First-principles data

We ran ωB97X-D3(BJ) on the formation of RhH(GeH3)Cl3 from RhCl3 and GeH4 by gas-phase oxidative addition and found that its length of the germanium–hydrogen bond that reacts in the second reactant is 1.53 Å, its Mayer bond order (MBO) of the reactive Ge–H bond in the second reactant is 0.96 and its q(Ge) (Hirshfeld, second reactant) is 0.24 e.
We ran ωB97X-D3(BJ) on the gas-phase oxidative addition Rh(EtCp)(CO) + GeH4 → RhH(EtCp)(GeH3)(CO) and found that its product Ge-H distance for the bond that was broken is 2.45 Å, its MBO(Ge···H) for the cleaved bond in the product is 0.07, its new Rh–Ge bond length in the product is 2.39 Å, its Rh–Ge Mayer bond order in the product (new bond) is 0.85, its new Rh–H bond length in the product is 1.55 Å and its Rh–H Mayer bond order in the product (new bond) is 0.83.
We ran B3LYP-D4/C-PCM on the transition state in the aqueous cleavage of the Ge-H bond of Ge(GeH3)(SiH3)2-H (a cluster model of SiGe) by HF2⁻ (3 further explicit waters, etchant at 1 mol/L, direct path with no adduct; at this point: Ge-F forms, Ge-H breaks and H transfer) and found that its Ge-H bond distance (bond to the leaving group) is 1.939 Å, its imaginary frequency magnitude is 334 1/cm, its d(Ge–F) of the forming bond is 2.016 Å and its angle θ between the incipient bond and the bond to the leaving group (LG) is 178 degrees.